Computed values

## In2SbAs (Cm), (0 1 0) face, 6.7-Å-thick slab
DFT-LDA results
electron affinity χ: 4.61 eV

## indium monotelluride (R3m), 2D form, 2-layer-thick film
PBE+D3(BJ) results
electron affinity χ: 4.02 eV